YIn4GaN6 in C2/m, No. 12, keeping the ScIn4GaN6 lattice / RS-DDH / computed band gap: 1.29 eV
SrV2O6 in C2/m, No. 12, at 6 GPa / optB88-vdW / computed band gap: 2.14 eV
YNb2Al4 in I4/mmm, No. 139 / HSE06 / computed band gap: 0.00 eV
fluorite-type PtAl2 in Fm-3m, -1.2% uniaxial strain along [001] / HSE12s / computed band gap: 0.00 eV; vs experiment: unstrained PtAl2 (Fm-3m): band gap 0 eV (a metal, no gap)
CaLiAl in P-62m, No. 189, keeping the CaMgAl lattice / rSCAN / computed band gap: 0.00 eV
MgCd2O3 in Immm, on the lattice of MgZn2O3 / HSE06 / computed band gap: 2.46 eV
ZnSe in R3m, No. 160, -1% equibiaxial strain in (0001) / PBEsol+D3(BJ) / computed band gap: 1.14 eV; vs experiment: unstrained ZnSe (zincblende, F-43m): band gap 2.82 eV (direct)
LiAl2BiO6 in R3, No. 146 / GW (G0W0 from HSE06) / computed band gap: 3.57 eV